Q: What does an independent-particle absorption spectrum (r²SCAN+rVV10, shifted to HSE06's gap) give for ilmenite-type TiSnO3 [No. 148]?
A: The Δn(589 nm) is 0.198, the index of refraction at 589 nm is 2.52 and the calculated blueshift of the optical absorption onset from the electronic band gap is 0.48 eV.

Task: estimate the r²SCAN+rVV10 result for NaIrS2 [No. 194].
Answer: V/N 18.0 Å³ per atom

Q: What does derived from r²SCAN+U and from harmonic phonons (PBEsol) give for Ni3CoO6 [No. 146]?
A: The harmonic volumetric lattice heat capacity C_V/V at 298 K (PBEsol) is 3.38 MJ/(m³·K).

Q: What does r²SCAN+rVV10 give for Tl4SiS4 [No. 9]?
A: The V/N is 26.9 Å³ per atom.

Task: estimate the r²SCAN+D4 result for LaOI [P4/nmm].
Answer: lowest directional κ_L at 300 K (r2SCAN, phonon BTE) 0.89 W/(m·K), relative coherence contribution to the lattice thermal conductivity at 300 K (BTE, r2SCAN) 1 %, average frequency-normalised phonon broadening at 300 K from r2SCAN including dispersion interactions 1.7 %, κ_lat anisotropy (most conductive over least conductive direction) at T = 300 K in r2SCAN with a dispersion correction 9.1, r2SCAN BTE mean free path Λ_50 at 50% thermal conductivity accumulation at 300 K 32.0 nm and κ_L (avg., isotopically pure, 300 K, r2SCAN-BTE) 5.73 W/(m·K)

Q: What does r²SCAN with independent particles and HSE06's gap, at long wavelengths give for Ca3AsCl3 [No. 221]?
A: The long-wavelength birefringence in the independent-particle approximation is 0.000 and the static refractive index in the independent-particle approximation is 2.02.

Q: What does DFT-r2SCAN give for LaNbO4 [No. 141]?
A: The mass per unit volume is 4.96 g/cm³ and the cohesion energy is 6.97 eV per atom.
Experimentally, LaNbO4 (monoclinic, C2/c) has a density of 5.906 g/cm³ (powder, X-ray density, XRD unit cell).

Q: What does r²SCAN+rVV10 give for NH4Li2Be2F7 [No. 62]?
A: The net spin moment is 0.00 Bohr magnetons per atom.

Q: What does r²SCAN+rVV10 give for CdSnSiS4 [No. 82]?
A: The mass per unit volume is 4.07 g/cm³, the decomposition energy ΔE_d (compound minus competing phases) is 72 meV atom⁻¹ and the cohesion energy is 3.77 eV per atom.

Task: estimate the PBEsol, harmonic result for HgTl3Bi [No. 107].
Answer: lowest zone-centre optic phonon wavenumber calculated with PBEsol (negative when imaginary) 23 cm-1, GGA-PBEsol frequency of the top Gamma-point phonon excluding the LO shift 75 cm-1, lowest cell-doubling zone-boundary phonon frequency from PBEsol (imaginary frequencies given as negative) 12 cm-1, PBEsol frequency of the most unstable phonon mode (negative, or 0 if no mode is unstable) 0 cm-1, maximum phonon frequency (PBEsol) 81 cm-1 and PBEsol mean phonon frequency ⟨ω⟩ 47 cm-1

Q: What does r²SCAN with independent particles and HSE06's gap, at long wavelengths give for Zn2GeSe2S2 [Fmm2]?
A: The long-wavelength birefringence in the independent-particle approximation is 0.048 and the static refractive index in the independent-particle approximation is 2.45.

Task: estimate the rev-vdW-DF2 result for BiSb3O6 [No. 1].
Answer: decomposition energy ΔE_d (compound minus competing phases) 26 meV atom⁻¹

Q: What does optB86b-vdW give for TlInBr2 [No. 59]?
A: The net spin moment is 0.00 Bohr magnetons per atom.

Q: What does r²SCAN+rVV10 give for NaLi2TlCl6 [C2/m]?
A: The static dielectric constant κ is 9.0.

Task: estimate the DFT-HSE06 result for Bi2O2S [No. 139].
Answer: calculated direct gap E_g^dir 2.36 eV

Task: estimate the DFT-PBEsol result for CaPd2Zn3 [P6/mmm].
Answer: net spin moment 0.00 Bohr magnetons per atom

Q: What does DFT-r2SCAN give for Ba3LuSb2O9 [No. 71] (gap: G0W0, wavelength: 285, thickness: 500)?
A: The calculated Kane parameter E_p for the transition across the lowest direct bandgap is 1.85 eV.

Task: estimate the DFT-r2SCAN result for NaCa4(BO3)3 [No. 40] (remark: without LO-TO splitting).
Answer: ω_max(Γ) 1316 cm-1

Q: What does r²SCAN+rVV10, averaged at 300 K give for α-MnSe [Fm-3m]?
A: The average effective mass of holes is 0.36 m_e.

Task: estimate the DFT-r2SCAN result for ordered K0.5Na0.5AlS2 [No. 82].
Answer: clamped-ion dielectric permittivity ε(∞) 3.81

Q: What does r²SCAN with spin-orbit coupling give for BiInSe2S [R3m]?
A: The r²SCAN linear spin-splitting constant α_VBM is 1.00 eV Å and the valley splitting at the valence band maximum (r2SCAN) is 0.000 meV.

Q: What does DFT-r2SCAN give for LiW2O6 [Immm]?
A: The V/N is 11.4 Å³ per atom.

Task: estimate the DFT-r2SCAN result for Sr2TlN [Cmcm] (wavelength: 633, thickness: 10).
Answer: C* value in CIELAB colour space 9, solar absorptance α_s (flat surface) 54 %, T_vis (10 nm film) 49 % and width of the energy window where the principal components of Re ε differ in sign 1.51 eV

Q: What does DFT-r2SCAN give for SnNb2O6 [No. 146]?
A: The E_form is -2.56 eV per atom.

Task: estimate the DFT-r2SCAN result for epsilon-HfH2.
Answer: RMS Fermi velocity v_F,rms 6.01 10⁵ m/s and ratio of the second-smallest to the smallest plasma frequency 1.0

Task: estimate the DFT (LDA) result for NaAlSiS4 [No. 82].
Answer: E_form -1.01 eV per atom

Q: What does linear response in PBEsol give for LiHg3 [No. 194]?
A: The electron-phonon coupling constant λ is 0.72.

Q: What does r²SCAN, of the electrons alone, at long wavelengths give for Ta2B2O7(C2O4) [No. 8]?
A: The Δn is 0.223 and the refractive index (RI) is 1.615.

Q: What does DFT-PBEsol give for Y2MgTe2 [No. 129] (wavelength: 633, thickness: 10)?
A: The C* value in CIELAB colour space is 13, the solar absorptance α_s (flat surface) is 48 %, the visible light transmittance of a film 10 nm thick is 39 %, the width of the energy window where the principal components of Re ε differ in sign is 0.33 eV and the reflectance contrast between polarisations at 633 nm is 2 points.

Task: estimate the DFT-r2SCAN result for KCl3 [No. 205].
Answer: electronic dielectric permittivity ε_el (r2SCAN meta-GGA) 2.96

Task: estimate the r²SCAN+rVV10 result for La2MgSi2 [No. 127].
Answer: V/N 25.3 Å³ per atom

Task: estimate the DFT-r2SCAN result for CuAlSi2P4 [I-4].
Answer: V/N 18.5 Å³ per atom